Simulation summary

An In atom (neighbours O at 2.02, 2.05, 2.09 and 2.18 Å; nearest metal Ga at 3.10 Å; 2.2 Å from the defect) at an O vacancy with one H 3.1 Å away (charge 0; as H on metal; the missing O was bonded to 1 In and 2 Ga; the metals nearest to the vacant site are Ga at 1.9 Å, Ga at 2.2 Å, In at 2.2 Å, Ga at 2.6 Å and Ga at 3.5 Å) in amorphous In-Ga oxide (In:Ga = 1:1) was studied in DFT (r2SCAN) (remark: a learned potential made the glass; it may ionize in a larger cell; this form is never the stable one in HSE06), where its net s spin on the atom (in its PAW sphere) equals 0.017 electrons, its net p spin on the atom (in its PAW sphere) equals 0.013 electrons and its net d spin on the atom (in its PAW sphere) equals 0.007 electrons. Within LAK on r²SCAN geometries, a Ga atom (neighbours O at 1.87, 1.88, 1.90, 1.95 and 2.18 Å; nearest metal Ga at 2.91 Å; 6.79 Å from the defect) at an O vacancy (charge +1; the missing O was bonded to 4 Ga; nearest metals Ga at 1.8 Å, Ga at 2.0 Å, Ga at 2.2 Å, Ga at 2.4 Å and Ga at 3.0 Å) in gallium zinc oxide (amorphous, 5 Ga per 1 Zn) (remark: a learned potential made the glass; this form is never the stable one in HSE06) is found to have a net s spin on the atom (in its PAW sphere) of 0.005 electrons, a net p spin on the atom (in its PAW sphere) of 0.003 electrons and a net d spin on the atom (in its PAW sphere) of 0.001 electrons. Within DFT (r2SCAN), a Zn atom (neighbours O at 1.95, 1.96, 2.03 and 2.46 Å; nearest metal Zn at 3.01 Å; 2.07 Å from the defect) at an O vacancy with one H 3.0 Å away (charge 0; as H on metal; the missing O was bonded to 2 Ga and 2 Zn; the metals nearest to the vacant site are Ga at 1.9 Å, Zn at 2.1 Å, Ga at 2.1 Å, Zn at 3.2 Å and Ga at 3.2 Å) in gallium zinc oxide (amorphous, 2 Ga per 1 Zn) (remark: a learned potential made the glass; this form is never the stable one in HSE06) is found to have a net s spin on the atom (in its PAW sphere) of 0.012 electrons, a net p spin on the atom (in its PAW sphere) of 0.012 electrons and a net d spin on the atom (in its PAW sphere) of 0.006 electrons. An O atom (neighbours Ga at 1.83 Å (which has 4 O), Zn at 1.88 Å (2 O), In at 2.14 Å (5 O); 2.95 Å from the defect) at an O vacancy holding one H (charge 0; as H on metal; the missing O was bonded to 2 In, 1 Ga and 1 Zn; nearest metals Zn at 1.7 Å, Ga at 1.9 Å, In at 2.3 Å, In at 2.6 Å and In at 3.9 Å) in amorphous InGaZnO4 of low density (5.24 g/cm³) was studied in LAK on r²SCAN geometries (remark: a learned potential made the glass; this form is never the stable one in HSE06), where its net s spin on the atom (in its PAW sphere) equals 0.002 electrons and its net p spin on the atom (in its PAW sphere) equals 0.034 electrons.